First-principles data

strontium calcium phosphide (SrCa2P2) (space group P-3m1); r2SCAN+rVV10; bulk modulus 45 GPa
gallium tin telluride (GaSnTe) (space group R-3m); r2SCAN+rVV10; bulk modulus 28 GPa
Hf-Pd-Ag compound HfPd6Ag (space group P4/mmm); r²SCAN; bulk modulus 170 GPa
Zr3Pd2Zn (space group P4mm); r²SCAN; bulk modulus 130 GPa
Ta-Nb-Rh compound TaNb6Rh (space group Amm2); r²SCAN; bulk modulus 196 GPa
Hf (space group Cmcm); r²SCAN; bulk modulus 108 GPa; vs experiment: Hf (hcp, P63/mmc): bulk modulus 109 GPa
ScRuP (space group P-62m); r²SCAN; bulk modulus 186 GPa
Sc-Au-Ga compound Sc2AuGa2 (space group P4/mbm); r²SCAN; bulk modulus 103 GPa
C2H18F6N8O2Si (space group P-1); r2SCAN+rVV10; bulk modulus 23 GPa
Ca3ZnGa3 (space group C2/m); r²SCAN; bulk modulus 46 GPa
Hf4PdZn (space group Cmmm); r²SCAN; bulk modulus 130 GPa
Co2Ni2Cu (space group P-3m1); r²SCAN; bulk modulus 207 GPa
V-Fe-Al compound V2Fe4Al3 (space group P-3m1); r²SCAN; bulk modulus 144 GPa
barium hafnium molybdenum oxide (Ba2HfMoO6) (space group I4/mmm); r2SCAN+U; bulk modulus 173 GPa
ScNi5As (space group P4/mmm); r²SCAN; bulk modulus 166 GPa
HoAsSe (space group Pnma); r²SCAN; bulk modulus 82 GPa